Computed values

According to r²SCAN, Al at the Σ17 (410)[001] symmetric tilt grain boundary in fcc Cu (most stable site, one solute atom per 0.79 nm²) has a solute-to-nearest-Cu distance for the Al solute of 2.60 Å, a net Bader charge of the Al solute of 1.33 e and an atomic volume of the Al solute (Voronoi) of 14.7 Å^3.